{"compound": "C6 Nb1 Si5", "space_group": "P-4m2", "method": "GFN1-xTB (tight binding)", "bulk elastic modulus [GPa]": 180}
{"compound": "Co1 Zn5 Zr1", "space_group": "P4/mmm", "method": "GGA-PBEsol", "average DOS within approximately ±0.2 eV of the Fermi level [states/eV per atom]": 0.690}
{"compound": "Zn2SiO4", "space_group": "I-42d", "system": "-3% uniaxial strain along [001], other dimensions held", "method": "GGA-PBEsol", "remark": "without LO-TO splitting", "maximum zone-center phonon frequency (no LO-TO splitting) [cm-1]": 940}
{"compound": "Li1 V7", "space_group": "I4/mmm", "method": "PET-OMAD-S (machine-learned potential)", "volume per atom [Å^3/atom]": 12.8}